Simulation summary

According to DD-r2SCAN, the N_{O}-Ta_{Hf} associate in monoclinic HfO₂ (#14) (O sublattice position coordinated by 4 Hf atoms, mean separation 2.20 Å, total spin magnetization 1 μB (charge state +1), 0 μB (charge state 0), metastable state of the +1 defect) (remark: one charge is never the lowest (negative U)) has a ΔQ (+1/0) of 3.25 amu^½ Å and a maximum displacement of any atom between the q = +1 and q = 0 geometries of 0.16 Å.
According to HSE06, the Mg_{Si}-V_{O} associate in low quartz (SiO₂) (net magnetization 1 μB (q = -1), 0 μB (q = -2), metastable geometry for q = -2) has a ΔQ (-1/-2) of 2.98 amu^½ Å and a maximum displacement of any atom between the q = -1 and q = -2 geometries of 0.36 Å.
According to HSE06, the Cr_{Sn} defect in cassiterite (SnO₂) (N↑ − N↓ equivalent to 2 μB at q = +2 and 1 μB at q = +1) (remark: the spin is unsure) has a ΔQ (+2/+1) of 3.53 amu^½ Å and a maximum displacement of any atom between the q = +2 and q = +1 geometries of 0.21 Å.
According to DD-r2SCAN, the B_{Si}-C_{N} associate in β-Si₃N₄ (#176) (N site type: 3 × Si at mean 1.73 Å, spin polarization 1 μB at q = +1 and 0 μB at q = 0) has a ΔQ (+1/0) of 2.98 amu^½ Å and a maximum displacement of any atom between the q = +1 and q = 0 geometries of 0.58 Å.
According to r2SCAN, the W_{Si} defect in β-SiC (N↑ − N↓ equivalent to 1 μB at q = +1 and 2 μB at q = 0) has a ΔQ (+1/0) of 0.55 amu^½ Å and a maximum displacement of any atom between the q = +1 and q = 0 geometries of 0.05 Å.
At the r2SCAN level, the Tc_{Mg} defect in rock salt MgO (N↑ − N↓ equivalent to 2 μB at q = +1 and 1 μB at q = 0) shows a ΔQ (+1/0) of 1.05 amu^½ Å and a maximum displacement of any atom between the q = +1 and q = 0 geometries of 0.10 Å.
According to r2SCAN, the Pt_{Si}-Te_{Si} associate in diamond cubic Si (N↑ − N↓ equivalent to 0 μB at q = +2 and 1 μB at q = +1) has a ΔQ (+2/+1) of 1.84 amu^½ Å and a maximum displacement of any atom between the q = +2 and q = +1 geometries of 0.10 Å.
According to r2SCAN, the Au_{Al} defect in α-Al₂O₃ (#167) (N↑ − N↓ equivalent to 0 μB at q = +2 and 1 μB at q = +1) has a ΔQ (+2/+1) of 1.51 amu^½ Å and a maximum displacement of any atom between the q = +2 and q = +1 geometries of 0.15 Å.
According to DD-r2SCAN, Rh on Ga's site in zinc-blende GaAs (F-43m) (net spin 0 μB at charge +2 and 1 μB at charge +1) has a ΔQ (+2/+1) of 2.45 amu^½ Å and a maximum displacement of any atom between the q = +2 and q = +1 geometries of 0.11 Å.
According to r2SCAN, the Ge_{Hf} defect in Hf1 O4 Zr1 (#7) (N↑ − N↓ equivalent to 1 μB at q = -1 and 0 μB at q = -2) (remark: one charge is never the lowest (negative U)) has a ΔQ (-1/-2) of 2.16 amu^½ Å and a maximum displacement of any atom between the q = -1 and q = -2 geometries of 0.17 Å.
At the HSE06+D3(BJ) level, a vacant oxygen site near the boundary between (001)-oriented SnO and its amorphous Al₂O₃ overlayer (2.6 Å from interface 2 in a-Al₂O₃, coordinated by 3 Al) (remark: one site in one model; a lower structure may be missing; this method missed its lab check; includes rebonding) shows a ΔQ (+2/0) of 10.8 amu^½ Å.
At the r2SCAN level, the Hf_{In}-Oᵢ associate in Ga1 In1 O4 Zn1 (#10) (cations ordered, In site, first shell of 6 O with mean distance 2.19 Å, m_tot = 0 μB at q = +1 and 1 μB at q = 0, metastable (not lowest-energy) state at q = +1) (remark: one charge is never the lowest (negative U)) shows a ΔQ (+1/0) of 4.34 amu^½ Å and a maximum displacement of any atom between the q = +1 and q = 0 geometries of 0.33 Å.
According to HSE06, Au on Ti's site in tetragonal SrTiO3 (I4/mcm) (net spin 0 μB at charge -1 and 1 μB at charge -2) (remark: one charge is never the lowest (negative U); depends on the cell's size; may include a distortion of the host itself) has a ΔQ (-1/-2) of 1.93 amu^½ Å and a maximum displacement of any atom between the q = -1 and q = -2 geometries of 0.16 Å.
At the HISS level, the Sb_{N} defect in wurtzite AlN (N↑ − N↓ equivalent to 2 μB at q = +2 and 1 μB at q = +1) (remark: the spin is unsure) shows a ΔQ (+2/+1) of 1.34 amu^½ Å and a maximum displacement of any atom between the q = +2 and q = +1 geometries of 0.09 Å.
At the HSE06 level, Ru on Zn's site in wurtzite ZnO (P63mc) (net spin 1 μB at charge +3 and 0 μB at charge +2) shows a ΔQ (+3/+2) of 2.34 amu^½ Å and a maximum displacement of any atom between the q = +3 and q = +2 geometries of 0.16 Å.
At the HISS level, a vacancy of O in ceria (CeO2) (Fm-3m) (net spin 0 μB at charge +2 and 1 μB at charge +1) shows a ΔQ (+2/+1) of 1.47 amu^½ Å and a maximum displacement of any atom between the q = +2 and q = +1 geometries of 0.13 Å.
According to HSE06, interstitial-type O defect near the interface of a monoclinic ZrO₂(001) layer on non-crystalline SiO₂ (3.6 Å into the monoclinic ZrO2 from interface 1, bonded to 1 O + 3 Zr at charge +2, bonded to 3 Zr at charge -2) (remark: one site in one model; a metastable level; its depth differs with its charge; this method missed its lab check; includes rebonding) has a ΔQ (+2/+1) of 9.6 amu^½ Å.
At the HISS level, Os on Ga's site in beta-Ga2O3 (C2/m) (on the Ga site with 6 O neighbours at a mean 2.00 Å, net spin 3 μB at charge +2 and 2 μB at charge +1) shows a ΔQ (+2/+1) of 1.53 amu^½ Å and a maximum displacement of any atom between the q = +2 and q = +1 geometries of 0.10 Å.
At the HSE06 level, interstitial O near the interface of SiO2 on the polar faces of 4H-SiC (0.3 Å into the 4H-SiC from interface 1, the Si face, (0001), of 4H-SiC against SiO2, bonded to 1 C + 1 Si at charge 0, bonded to 2 Si at charge -2) (remark: one site in one model; the defect moves or rebonds away from this site; its depth differs with its charge; this method missed its lab check; includes rebonding) shows a ΔQ (0/-2) of 14.0 amu^½ Å.
At the DD-r2SCAN level, the Sb_{Si} defect in N2 O1 Si2 (#36) (N↑ − N↓ equivalent to 0 μB at q = +1 and 1 μB at q = 0) shows a ΔQ (+1/0) of 4.25 amu^½ Å and a maximum displacement of any atom between the q = +1 and q = 0 geometries of 0.55 Å.
According to HSE06, a V_As defect in the vicinity of the interface between Al₂O₃ and the In-terminated (001) surface of InAs (depth 2.0 Å into InAs from interface 1 (top cation-terminated InAs(001)/Al₂O₃ interface), bonded to 4 In) (remark: one site in one model; a nearby site is lower; a lower state of another sort isn't counted; includes a wider rearrangement of the stack; the defect moves or rebonds away from this site; not converged with the cell's size; this method missed its lab check; includes rebonding) has a ΔQ (+3/+1) of 15.8 amu^½ Å.
According to r2SCAN, the Ga_{In}-V_{In} associate in bixbyite In₂O₃ (first In site 6-coordinate by O, mean 2.19 Å, second In site 6-coordinate by O, mean 2.19 Å, spin-only moments 2 μB (charge +1) and 1 μB (charge 0)) (remark: the same atoms are lower as another defect) has a ΔQ (+1/0) of 1.27 amu^½ Å and a maximum displacement of any atom between the q = +1 and q = 0 geometries of 0.05 Å.
According to HISS, the P_{Si}-V_{Si} associate in zinc blende SiGe (#216) (ordered-alloy cell, N↑ − N↓ equivalent to 1 μB with defect charge 0 and 2 μB with defect charge -1) (remark: the spin is unsure; the same atoms are lower as another defect) has a ΔQ (0/-1) of 2.96 amu^½ Å and a maximum displacement of any atom between the q = 0 and q = -1 geometries of 0.30 Å.
At the HSE06 level, Na on Ca's site in CaF2 (Fm-3m) (net spin 2 μB at charge +1 and 1 μB at charge 0) shows a ΔQ (+1/0) of 4.36 amu^½ Å and a maximum displacement of any atom between the q = +1 and q = 0 geometries of 0.52 Å.
At the r2SCAN level, the Pt_{Zr} defect in baddeleyite (ZrO₂) (N↑ − N↓ equivalent to 0 μB at q = 0 and 1 μB at q = -1) (remark: one charge is never the lowest (negative U)) shows a ΔQ (0/-1) of 2.12 amu^½ Å and a maximum displacement of any atom between the q = 0 and q = -1 geometries of 0.27 Å.
According to HSE06, O interstitial near the amorphous ZrO₂/amorphous Al₂O₃ interface (5.3 Å inside a-ZrO₂ from interface 1, Zr coordination number 3 (q = +2) and 3 (q = -2)) (remark: one site in one model; a metastable level; its depth differs with its charge; this method missed its lab check; includes rebonding) has a ΔQ (0/-1) of 17.8 amu^½ Å.
At the r2SCAN level, the Sn_{P} defect in zinc blende GaP (#216) (N↑ − N↓ equivalent to 2 μB at q = +1 and 1 μB at q = 0) (remark: the spin is unsure) shows a ΔQ (+1/0) of 1.59 amu^½ Å and a maximum displacement of any atom between the q = +1 and q = 0 geometries of 0.09 Å.
According to HSE06, the Os_{Ge} defect in rutile GeO₂ (#136) (N↑ − N↓ equivalent to 2 μB at q = 0 and 1 μB at q = -1) has a ΔQ (0/-1) of 0.79 amu^½ Å and a maximum displacement of any atom between the q = 0 and q = -1 geometries of 0.04 Å.
According to HISS, interstitial C next to interstitial H in C (Fd-3m) (net spin 0 μB at charge +1 and 1 μB at charge 0) has a ΔQ (+1/0) of 0.33 amu^½ Å and a maximum displacement of any atom between the q = +1 and q = 0 geometries of 0.03 Å.
At the HSE06 level, near-interface O vacancy in Si₂N₂O/Si(001) (0.3 Å from interface 1 in a-Si₂N₂O, coordinated by 2 Si) (remark: one site in one model; a metastable level; includes a wider rearrangement of the stack; the carrier is trapped on other atoms nearby; this method missed its lab check) shows a ΔQ (+1/0) of 2.3 amu^½ Å.
At the HSE06 level, the C_{O} defect in hexagonal La₂O₃ (#164) (net magnetization 0 μB (q = +4), 1 μB (q = +3), metastable geometry for q = +4) (remark: one charge is never the lowest (negative U)) shows a ΔQ (+4/+3) of 3.43 amu^½ Å and a maximum displacement of any atom between the q = +4 and q = +3 geometries of 0.17 Å.
According to HISS, the Hᵢ defect in zinc blende ZnSe (N↑ − N↓ equivalent to 1 μB at q = 0 and 0 μB at q = -1) (remark: one charge is never the lowest (negative U)) has a ΔQ (0/-1) of 8.05 amu^½ Å and a maximum displacement of any atom between the q = 0 and q = -1 geometries of 0.62 Å.